Calculated properties

| crystal | space group | theory | result |
|---|---|---|---|
| Fr2Te | Fm-3m | r2SCAN + SOC | SOC-induced valence-band spin splitting 0.00 meV; valence-band linear Rashba/Dresselhaus spin-splitting coefficient 0.00 eV Å; spin splitting of the conduction band 0.00 meV; conduction-band spin-splitting coefficient α 0.00 eV Å |
| C11H12O2S2 | P2_1 | r2SCAN + SOC | SOC-induced valence-band spin splitting 0.00 meV; spin splitting of the conduction band 0.00 meV |
| LaSb2Ti | P4/nmm | r2SCAN+rVV10 | La 5d projected DOS at the Fermi level (states/eV per La atom) 0.23; La 4f projected DOS at the Fermi level (states/eV per La atom) 0.064; Ti 3d projected DOS at the Fermi level (states/eV per Ti atom) 0.55; Sb 5s projected DOS at the Fermi level (states/eV per Sb atom) 0.017; Sb 5p projected DOS at the Fermi level (states/eV per Sb atom) 0.13 |
| IrNiO6Sr | P312 | r2SCAN+U | first-neighbor distance r(Ni–O) 1.87 Å; first-neighbor distance r(Ir–O) 1.92 Å; first-neighbor distance r(Sr–O) 2.50 Å |